| crystal | case | functional | remark | C character at the bottom of the conduction band [%] | conduction band edge spin splitting (minority minus majority) [eV] |
|---|---|---|---|---|---|
| F-43m phase of AlP with C-for-Al substitution at 6.25% of the Al positions (doping level 1.5×10²¹ cm⁻³) | non-SOC calculation, ordered array of neutral impurities, host at its undoped r2SCAN lattice constants | TASK on r2SCAN geometries | not checked against measurements | 5.5 | 0.101 |